Simulation summary

TiSi₂O₅ (space group #1) was studied in r2SCAN, where its calculated band gap E_g equals 0.00 eV.